formula, symmetry, case, measured, theory, result
ordered Mg0.4Zn0.6Te, R3m, "As incorporated on the Te sublattice (site 4 of 5), 1-in-20 replacement", -, DFT-PBEsol, lattice constant a 4.342 Å; lattice constant c 54.38 Å; mean distance from the doped site to its 4 nearest neighbours 2.543 Å; change in volume per atom -1.308 %
ordered Mg0.5Zn0.5O, R-3m, "Ni incorporated on the Zn sublattice, 1-in-7 replacement", -, DFT (LDA), lattice constant a 2.968 Å; lattice constant c 14.39 Å; mean distance from the doped site to its 6 nearest neighbours 2.089 Å; change in volume per atom -0.703 %
AlYO3, P3m1, -, "AlYO3 (perovskite, Pnma): density 5.37 g/cm³ (single crystal)", DFT-PBEsol, lattice constant a 3.317 Å; lattice constant c 6.228 Å; density 4.587 g/cm³; mean distance to the nearest neighbour 1.962 Å; shortest distance between two atoms 1.777 Å
Ruddlesden-Popper Ba2PbO4, I4/mmm, -, "a = 4.296, c = 13.3 Å (K2NiF4 type), density 7.34 g/cm³ (tetragonal)", DFT-PBE, lattice constant a 4.378 Å; lattice constant c 13.38 Å; density 7.070 g/cm³; mean distance to the nearest neighbour 2.297 Å; mean distance from Ba to its 9 nearest neighbours 2.964 Å
InAl3N4, P3m1, "Ge substituting for Al (site 1 of 3), 1 in 12", -, DFT-PBEsol, lattice constant a 3.204 Å; lattice constant c 10.55 Å; mean distance from the doped site to its 4 nearest neighbours 1.913 Å; change in volume per atom 0.743 %
ordered In0.5Al0.5As0.5Sb0.5, P3m1, -, -, DFT-PBEsol, lattice constant a 4.323 Å; lattice constant c 7.090 Å; density 4.897 g/cm³; mean distance to the nearest neighbour 2.561 Å; shortest distance between two atoms 2.469 Å
In3AlO6, R3, "Zn substituting for Al, 1 in 4", -, DFT-PBE, lattice constant a 5.420 Å; lattice constant c 14.34 Å; mean distance from the doped site to its 6 nearest neighbours 2.113 Å; change in volume per atom 1.599 %
SbVSe4, P-6m2, "W incorporated on the vanadium sublattice, 1-in-4 replacement", -, PBE+D3(BJ), lattice constant a 3.456 Å; lattice constant c 12.87 Å; mean distance from the doped site to its 6 nearest neighbours 2.551 Å; change in volume per atom -0.244 %
ZrSnS4, P2/m, -, -, r2SCAN+D3(BJ), lattice constant a 5.896 Å; lattice constant b 3.654 Å; lattice constant c 6.411 Å; density 4.068 g/cm³; mean distance to the nearest neighbour 2.553 Å; β of the conventional cell 91.54 °
hcp cobalt, P63/mmc, -, "a = 2.51, c = 4.09 Å, density 8.9 g/cm³ (α, hexagonal)", DFT-PBE, lattice constant a 2.490 Å; lattice constant c 4.025 Å; density 9.054 g/cm³; mean distance to the nearest neighbour 2.473 Å; mean distance from Co to its 12 nearest neighbours 2.482 Å
NiCuAl4, P3m1, "Si incorporated on the Al sublattice (next to 3 Ni), 1-in-16 replacement", -, DFT-r2SCAN, lattice constant a 2.754 Å; lattice constant c 12.50 Å; mean distance from the doped site to its 3 nearest neighbours 2.373 Å; change in volume per atom -0.803 %
ordered CdS0.5Se0.5, R-3m, -, -, DFT-PBE, lattice constant a 3.975 Å; lattice constant c 19.51 Å
Ga5AlAs6, P3m1, -, -, DFT-r2SCAN, lattice constant a 3.996 Å; lattice constant c 19.77 Å
Pt3PdSi4, Pm, -, -, DFT-PBE, lattice constant a 5.647 Å; lattice constant b 3.593 Å; lattice constant c 6.031 Å; β of the conventional cell 90.10 °
Zr6CN5, Cmmm, "O incorporated on the N sublattice (site 3 of 3), 10% O doping", -, DFT-r2SCAN, lattice constant a 4.601 Å; lattice constant b 13.87 Å; lattice constant c 4.605 Å; mean distance from the doped site to its 6 nearest neighbours 2.369 Å; change in volume per atom 0.083 %
GaAlN2, R-3m, "C substituting for N, 25% C", -, DFT-PBE, lattice constant a 2.952 Å; lattice constant c 14.91 Å; mean distance from the doped site to its 6 nearest neighbours 2.166 Å; change in volume per atom 3.195 %
Ba3Al2Si2, Immm, "Ge incorporated on the Si sublattice, 25% Ge doping", -, DFT-PBEsol, lattice constant a 4.265 Å; lattice constant b 5.020 Å; lattice constant c 19.83 Å; mean distance from the doped site to its 2 nearest neighbours 2.564 Å; change in volume per atom 0.418 %
Al2Si2O7, C2/c, -, Al2Si2O7 (metakaolinite): density 2.6 g/cm³ (298 K), DFT-r2SCAN, lattice constant a 6.906 Å; lattice constant b 7.654 Å; lattice constant c 9.401 Å; density 3.190 g/cm³; mean distance to the nearest neighbour 1.642 Å; β of the conventional cell 111.5 °
rock-salt strontium oxide, Fm-3m, -, a = 5.156 Å (cubic), DFT (LDA), lattice constant a 5.060 Å
HfZrCN, P3m1, "W incorporated on the Zr sublattice, 11.1% W doping", -, DFT-PBE, lattice constant a 3.201 Å; lattice constant c 5.516 Å; mean distance from the doped site to its 6 nearest neighbours 2.232 Å; change in volume per atom -1.287 %
SnGeSe2, P21/m, -, -, rev-vdW-DF2, lattice constant a 4.441 Å; lattice constant b 4.044 Å; lattice constant c 11.40 Å; density 5.667 g/cm³; mean distance to the nearest neighbour 2.653 Å; β of the conventional cell 90.61 °
NbWS4, P-6m2, "P substituting for S (next to 3 W), 2.78% P", -, PBE+D3(BJ), lattice constant a 3.229 Å; lattice constant c 11.94 Å; mean distance from the doped site to its 3 nearest neighbours 2.429 Å; change in volume per atom -0.163 %
ordered In0.25Ga0.25Al0.5P, Pm, "Hg incorporated on the In sublattice, 1-in-4 replacement", -, DFT-PBE, lattice constant a 6.898 Å; lattice constant b 3.943 Å; lattice constant c 6.912 Å; mean distance from the doped site to its 4 nearest neighbours 2.526 Å; change in volume per atom -0.245 %
C15 CaAl2, Fd-3m, "Ge substituting for Al, 1 in 16", -, DFT-PBEsol, lattice constant a 7.922 Å; mean distance from the doped site to its 6 nearest neighbours 2.833 Å; change in volume per atom -0.581 %
HfSnTe2Se2, -, sheet, -, DFT-PBE, lattice constant a 3.874 Å; lattice constant b 7.037 Å; mean distance to the nearest neighbour 2.757 Å; height between the outermost atoms 3.421 Å; mean distance from Te to its 3 nearest neighbours 2.970 Å
MoSi2-type Ti2Zn, I4/mmm, -, "a = 3.04, c = 10.7 Å (MoSi2 type)", DFT-PBE, lattice constant a 3.009 Å; lattice constant c 10.81 Å
CoNi2Cu2, I4/mmm, -, -, DFT-PBEsol, lattice constant a 2.449 Å; lattice constant c 17.95 Å; density 9.362 g/cm³; mean distance to the nearest neighbour 2.440 Å; shortest distance between two atoms 2.427 Å
ScAl5N6, Cm, -, -, DFT-PBEsol, lattice constant a 11.46 Å; lattice constant b 3.174 Å; lattice constant c 7.481 Å
Ta3VO8, Cmmm, -, -, DFT-PBE, lattice constant a 6.787 Å; lattice constant b 6.874 Å; lattice constant c 6.043 Å
BaSrSi4, P-3m1, -, -, DFT-PBE, lattice constant a 4.031 Å; lattice constant c 10.47 Å
Cd2ZnSeTe2, P3m1, -, -, DFT-PBEsol, lattice constant a 4.393 Å; lattice constant c 10.80 Å
ordered Sn0.5Si0.5O2, Cmmm, -, -, DFT-r2SCAN, lattice constant a 6.254 Å; lattice constant b 6.427 Å; lattice constant c 2.950 Å